First-principles data

Q: What does HSE06 ΔSCF on r2SCAN geometries give for an O atom (neighbours Ga at 1.87 Å (which has 5 O), Zn at 1.87 Å (4 O), Zn at 2.00 Å (5 O); 3.89 Å from the defect) at an O vacancy holding one H (charge -1; as H on metal; the missing O was bonded to 1 In, 1 Ga and 2 Zn; nearest metals Zn at 1.5 Å, Ga at 1.7 Å, Zn at 2.0 Å, In at 2.6 Å and Ga at 3.5 Å) in amorphous In-Ga-Zn-O (In:Ga:Zn = 1:3:6) (remark: not checked against measurements; a learned potential made the glass; metals trap two of the electrons, and in HSE06 such forms are almost never as stable as charge +1; without the cell's charged background, about 0.2 eV higher per unit of positive charge)?
A: The ΔBE(O 1s) relative to the O mean in the defect-free film is -0.39 eV.

Task: estimate the PBEsol ΔSCF on HSE06 geometries result for an O atom (bonded to 2 Si at 1.64 to 1.65 Å with an angle of 113°; 3.2 Å from the defect's centre; 5.2 Å into the amorphous SiO2 from the interface) at an O vacancy with added H (charge +1; 5.7 Å into the amorphous SiO2 from the interface) in a stack of a-SiO₂/a-InGaZnO₄ stack (model 2) (remark: atoms' shifts narrowly missed their lab check; one small model of the interface).
Answer: O 1s core-level shift relative to the same atom in the defect-free structure 0.73 eV, O 1s core-level shift in the initial-state approximation, with respect to the same atom in the absence of the defect 0.76 eV and final-state (screening) contribution to the O 1s binding energy shift relative to the same atom in the defect-free structure -0.03 eV